First-principles data

HSE06-D3(BJ)//r2SCAN+rVV10 with a CCSD(T) cluster correction run on Si(111) surface with each topmost Si atom capped by a single OH, etch step (*Si)3Si(OH) + HCl(g) → (*Si)3SiCl + H2O(g) (HCl replacing OH), cell area 1.15 nm² (remark: not checked against measurements) finished: overall reaction energy (isolated reactants to isolated products) = -0.20 eV, reaction energy ΔEr (free reactants to adsorbed products, desorption excluded) = -0.36 eV, desorption energy of the gas-phase product = 0.16 eV
r2SCAN-D4/SMD//B3LYP-D4 with no outer waters run on complexation reaction [Ru(C6H4O2)(H2O)4]⁺ + C6H4O2²⁻ → [Ru(C6H4O2)2(H2O)2]⁻ + 2 H2O in water, ligand, in any protonation state: catecholate (remark: the same calculation in ωB97M-V/SMD missed its lab check; the method's mean absolute error on like measurements is 8.8 log units) finished: binding constant expressed as log10 K at 25 °C = 33.1
HSE06 run on gallium nitride, Co_Ga defect, overall spin moment 5 μB when the defect charge is +1, 4 μB when it is 0 (remark: such values missed their lab check) finished: relaxation energy in charge state +1, from the equilibrium geometry of charge state 0 = 0.39 eV, electron–phonon coupling strength (Huang–Rhys factor) in charge state +1, from the geometry of charge state 0 = 6.4, effective phonon energy at charge +1, +1/0 configuration coordinate = 52 meV, relaxation energy in charge state 0, from the equilibrium geometry of charge state +1 = 0.42 eV, electron–phonon coupling strength (Huang–Rhys factor) in charge state 0, from the geometry of charge state +1 = 6.7, effective phonon energy at charge 0, +1/0 configuration coordinate = 54 meV
RPA@PBEsol//r2SCAN+rVV10 run on EtSH adsorbed on hydroxylated monoclinic HfO2(-111), with 2.3 terminal OH and 2.3 bridging OH per nm², undissociated, 0.76 molecules/nm² (remark: not checked against measurements) finished: adsorption energy E_ads (negative = exothermic) = -0.92 eV
rev-vdW-DF2//r2SCAN+rVV10 run on clean Ru(0001) surface, reaction AlMe3 → AlMe2* + Me* (AlMe3 = trimethylaluminium) at a full inhibitor layer of butanethiol (bound by BuSH → C4H9S* + ½ H2; 5.7 per nm²), surface cell area 1.57 nm² (remark: not checked against measurements; the inhibitors move aside, over an unknown barrier; the top may be a constrained point on the way into the layer) finished: ΔE‡ relative to the separated reactants = 1.71 eV
LAK on r2SCAN geometries run on amorphous InGaZnO4 of low density (5.53 g/cm³), O atom (bonded to 3 Ga at 1.83 to 1.90 Å), defect-free, quenched sample 7 (remark: such values missed their lab check; a learned potential made the glass) finished: ¹⁷O NMR quadrupolar coupling parameter C_Q = 4.00 MHz
B2GP-PLYP-D3(BJ)//ωB97X-D3(BJ) run on polar dissociation of an isolated SiClI3 molecule to SiI3⁺ and Cl⁻ by electron impact (remark: not checked against measurements) finished: thermochemical threshold at 0 K = 7.87 eV
r2SCAN on HSE06 geometries run on wurtzite ZnO (P63mc), interstitial N, charge +1, spin 1, about Cs symmetry, nucleus: Zn with 4 O at 1.92 to 2.13 Å, 2.85 Å from the atom with the most spin (remark: the isotropic part lacks core polarization) finished: ⁶⁷Zn Fermi contact parameter a = 3.63 MHz, b(⁶⁷Zn) (hyperfine convention A∥ = a + 2b) = 1.10 MHz
HSE06 on r2SCAN geometries run on amorphous In-Ga-Zn-O (In:Ga:Zn = 2:1:1), Ga atom (bonded to 5 O; 3.81 Å from the defect) at interstitial H (charge +1; as a hydroxyl; nearest metals In at 2.6 Å, In at 2.7 Å, In at 2.7 Å, Zn at 2.8 Å and Ga at 3.2 Å) (remark: such values missed their lab check; a learned potential made the glass) finished: ⁷¹Ga quadrupolar coupling constant C_Q = 7.1 MHz
optB88-vdW//rev-vdW-DF2 run on elementary step CH2CHCH* + * → CH2CHC* + H* on Ir(211) (remark: the same calculation in rev-vdW-DF2 missed its lab check) finished: forward barrier Ea,fwd, referenced to the adsorbed reactant = 0.98 eV
optB88-vdW//rev-vdW-DF2 run on adsorbate layer of SiCl on TaSi2(10-12) with Si termination, supercell area of 1.53 nm² (remark: not checked against measurements; the surface itself rearranges) finished: coverage-dependent average formation energy per adsorbate, θ = 5.2 nm⁻², relative to SiH4, HCl and H2 in the gas phase = -1.43 eV, coverage-dependent average formation energy per adsorbate, θ = 6.5 nm⁻², relative to SiH4, HCl and H2 in the gas phase = -1.34 eV, coverage-dependent average formation energy per adsorbate, θ = 10.5 nm⁻², relative to SiH4, HCl and H2 in the gas phase = -0.97 eV, coverage-dependent average formation energy per adsorbate, θ = 11.1 nm⁻², relative to SiH4, HCl and H2 in the gas phase = -0.89 eV
HISS run on N_O defect in amorphous Ga2O3, 3-fold O site, pre-defect bonds to Ga of 1.83/1.90/1.93 Å (remark: a learned potential made the glass; not checked against measurements, and a related check on crystals missed; a single hole may be bound too weakly; one site in one model) finished: donor ionization energy (+/0) = 2.21 eV, (0/-) acceptor level below the conduction band = 1.70 eV, (+/0) donor level above the valence band = 2.27 eV, acceptor ionization energy (0/-) = 2.78 eV
r2SCAN+rVV10 run on C-doped 180° (010) domain wall (C on the O site) in the polar orthorhombic Pca2_1 phase of Hf0.5Zr0.5O2, for a defect in the -2 charge state on the 3-fold oxygen site at (0.25, 0.75, 0.25) of the nonpolar parent cell, one per 53 Å² of wall, cation layers alternating along c, tetragonal distortion inverted, polar layers in registry, Pbca-like wall advancing as O moves through the cation plane (remark: not checked against measurements; uncorrected for its images' field, which can attract the wall) finished: domain-wall step barrier through the defect, easier direction = 0.698 eV, energy barrier for the domain wall to step through the defect in the harder direction = 0.743 eV, overall DW propagation barrier across the defect site (easier direction) = 0.861 eV, highest overall energy barrier for domain-wall motion past the defect in the harder direction = 0.863 eV
ωB97M-V//ωB97X-D3(BJ) run on the gas-phase ion-pair formation e⁻ + CCl2I → CCl2⁺ + I⁻ + e⁻ (remark: not checked against measurements) finished: thermochemical threshold at 0 K = 7.75 eV
ωB97M(2) with measured sublimation enthalpies run on the reaction MoO2Cl2(g) + 3/2 HCHO(g) → Mo(s) + 3/2 CO2(g) + 2 HCl(g) + 1/2 H2O(g) (remark: the same calculation in ωB97M-V missed its lab check) finished: ΔHr at 298 K = -0.87 eV
r2SCAN+rVV10 run on bare C54-TiSi2(001), reaction C5H13O2Si* → C3H7* + C2H6O2Si* at a full inhibitor layer of trimethoxy(propyl)silane (bound by Si(nPr)(OMe)3 → SiC5H13O2* + CH3O*; 1.3 per nm²), 1.57 nm² cell (remark: the slab has a lower form) finished: Si–C separation at the saddle point for the bond that breaks = 2.36 angstrom, lower limit of the transition-state imaginary frequency = 253 cm-1, ZPE contribution to the barrier height = -0.05 eV
HSE06 on r2SCAN geometries run on amorphous In-Ga-Zn-O (In:Ga:Zn = 2:3:1), H atom (of a hydroxyl; nearest O at 0.985 and 1.66 Å; its O has Zn at 2.02 Å (which has 5 O), In at 2.29 Å (5 O), In at 2.34 Å (4 O)) at interstitial H (charge -1; as a hydroxyl; nearest metals Zn at 2.4 Å, In at 2.5 Å, In at 2.5 Å, In at 2.6 Å and In at 2.9 Å) (remark: such values missed their lab check, which had only other elements; a learned potential made the glass; metals trap two of the electrons, and in HSE06 such forms are almost never as stable as charge +1; includes a lasting rearrangement of the glass) finished: C_Q(²H) = 0.223 MHz, quadrupole asymmetry parameter η = 0.01
r²SCAN run on a-In-Ga-O (cation ratio In:Ga = 1:5), In atom (bonded to 6 O; 3.74 Å from the defect) at interstitial H (charge +1; as a hydroxyl; nearest metals Ga at 2.3 Å, Ga at 2.4 Å, Ga at 2.5 Å, Ga at 2.8 Å and Ga at 3.4 Å) (remark: not checked against measurements; a learned potential made the glass; includes a lasting rearrangement of the glass; without the cell's charged background, about 0.2 eV higher per unit of positive charge; with the core hole its sign may differ) finished: initial-state contribution to the In 1s binding energy shift from the average over In atoms in the defect-free film = -0.27 eV, initial-state In 1s core-level binding energy shift relative to the same atom in the defect-free structure = 0.04 eV
transition-state theory on ωB97M-V//r2SCAN+rVV10 run on silanol-terminated SiO2(101) in the α-cristobalite structure, αOH = 4.9 OH/nm² (single silanols only), reaction O-Hf(C5H5)(NMe2)2* + NH3 → O-Hf(NH2)(NMe2)2* + CpH (co-reactant's ligand exchange; following O-H* + HfCp(NMe2)3 → O-Hf(C5H5)(NMe2)2* + HNMe2; the grafted Hf is bonded to one O of the surface), 1.63 nm² supercell (remark: r2SCAN+rVV10 missed its lab check on barriers; a barrierless path may exist; a higher saddle may lie on the way; the products lie above the transition state) finished: log10 of the rate constant in s⁻¹ from the adsorbed state at 300 °C = -1.2, log10 of the rate constant in s⁻¹ from the adsorbed state at 400 °C = 0.9
HSE06-D3//r2SCAN+rVV10 run on ClF adsorbed on hydroxylated α-Al2O3(0001) with 15.3 × 10¹⁴ bridging OH per cm², undissociated, 0.73 molecules/nm² (remark: not checked against measurements) finished: adsorption energy E_ads (negative = exothermic) = -0.82 eV
r2SCAN-D4//ωB97X-D3(BJ) run on gas-phase reaction e + MoH2Cl2 → MoHCl2 + H⁺ + 2e (remark: not checked against measurements) finished: thermochemical threshold at 0 K = 16.17 eV
ωB97X-D3(BJ) run on gaseous InH(NH2)⁺, singlet, cation of: amidohydridoindium (remark: a structure keeps a stray imaginary mode) finished: center–ligand internuclear distance R(In–H) = 1.639 angstrom, interatomic distance d(In-N) = 1.916 angstrom, H–In–N angle = 179 deg
one-shot HSE06 on r2SCAN+rVV10 orbitals and geometries run on freestanding (211)-oriented antipolar Pbca ZrO2 thin film with a thickness of 3 cation layers, indices in the a, b, c = 10.1, 5.3, 5.1 Å setting, adsorbate-free (remark: not checked against measurements) finished: surface energy (mean of both faces) = 1.15 J m⁻², relative energy ΔE referenced to monoclinic P21/c bulk = 599.3 meV per cation, relative energy of the parent bulk polymorph, referenced to bulk monoclinic P21/c = 54.5 meV per cation
r2SCAN+rVV10 run on hexagonal boron nitride, Sc_B defect finished: unpaired-spin count for q = +1 = 1, unpaired-spin count for q = 0 = 0.0, unpaired-spin count for q = -1 = 1, local magnetic moment on the Sc atom in charge state -1, within its PAW sphere = 0.21 Bohr magnetons
r²SCAN run on amorphous In-Ga-Zn-O (In:Ga:Zn = 2:2:1), O atom (bonded to 2 In and 1 Ga; 3.59 Å from the defect) at interstitial H (charge -1; as a hydroxyl; nearest metals Ga at 2.7 Å, In at 2.7 Å, In at 2.8 Å, In at 2.9 Å and In at 3.1 Å) (remark: such values missed their lab check; a learned potential made the glass; metals trap two of the electrons, and in HSE06 such forms are almost never as stable as charge +1) finished: ¹⁷O NMR quadrupolar coupling parameter C_Q = 4.31 MHz, quadrupole asymmetry parameter η = 0.50
TASK run on N3≡Ga• dangling bond near the HfO2/GaN(0001) interface, d = 0.7 Å into GaN, interface 1: Ga-polar GaN(0001)/HfO2 (remark: one site in one model; the same calculation in HSE06 failed its lab check on Si and SiC) finished: Fermi level position above the GaN VBM where the stable charge state changes between +1 and 0 = 2.32 eV, Fermi level position above the GaN VBM where the stable charge state changes between 0 and -1 = 2.98 eV
r2SCAN+rVV10 run on shorted metal-ferroelectric-metal structure of Pca2_1 Hf0.5Zr0.5O2(001) with Mo(110) as top and bottom electrodes, 8 cation planes thick, ordered alloy, bcc Mo strained to fit the film, abrupt single-domain model, polarization counted from cubic fluorite, with 1/6 O removed for each outermost cation at its top interface (remark: not checked against measurements) finished: change in mean electron barrier of both interfaces on polarization reversal (Pup − P_down) = 0.02 eV, ΔE (Pup state minus P_down state) = -0.04 J m⁻², first-order estimate of the voltage applied to the top electrode for equal stability of both polarities = 0.04 V
r²SCAN run on Cl substituting for Al at the (211) twin boundary in θ-CuAl2, substituting for Al on the boundary plane, one solute atom per 0.74 nm² (remark: not checked against measurements; the solute relaxes over 1 Å off that site) finished: segregation energy E_seg (zero: solute substituting in bulk CuAl2, negative: bound) = -0.38 eV
r²SCAN run on bixbyite indium oxide, Pd_In defect, charge q = +1, host site In (CN 6, d(In–O) = 2.18 Å) finished: average Bader charge of 6 O atoms 2.0 Å from the defect center = -1.11 e, average Bader charge of 6 In atoms 3.3 Å from the defect center = 1.93 e, average Bader charge of 4 In atoms 3.8 Å from the defect center = 1.93 e, average Bader charge of 2 O atoms 4.1 Å from the defect center = -1.28 e
HSE06 run on N2_i molecule in a-In-Ga-Zn-O at an In:Ga:Zn atomic ratio of 2:1:2, at a site beside a void where it rests at charge 0 as an N2 molecule, with N bonded to In at 2.48 Å, and N bonded to Zn at 2.38 Å, Fermi level at the conduction band minimum, against N2 gas (remark: a learned potential made the glass; not checked against measurements; without dispersion; one site in one model; includes a lasting rearrangement of the glass) finished: energy of formation for charge state 0 = 1.56 eV
r2SCAN on r2SCAN+rVV10 geometries run on clean NiAl(110), N atom (in C6H18N3Si; bonded to 2 C and Si, and to Al of the surface; one of 2 alike) of reacted SiH(NMe2)3 (split into C6H18N3Si (on Al and Ni) and H (on Ni)), coverage 1.08 × 10¹⁴ cm⁻² (remark: other products may be lower; the hole is probably overscreened in this small cell) finished: final-state Bader charge of N, including the core-hole charge = -1.36 e, change in adsorbate Bader electron population from the ground state to the core-hole state (overestimates electron transfer) = 0.58
PBEsol run on polar orthorhombic (Pca21) Hf0.5Zr0.5O2 with La on 12.5% of the cation sites and compensating vacancies on 3.12% of the O sites, film orientation (001), 0% biaxial strain, Hf14Zr14La4O62 simulation cell, one quasi-random structure (remark: not checked against measurements) finished: direction-averaged clamped-strain static permittivity = 28.3, static dielectric constant perpendicular to the film plane at constant strain = 32.8, orientationally averaged ε∞ = 5.22, εaa(0) at fixed strain, a being the long axis = 24.2, εb at fixed strain (static) = 27.8, static dielectric tensor component ε33 at fixed strain, with 3 along the polar axis c = 32.8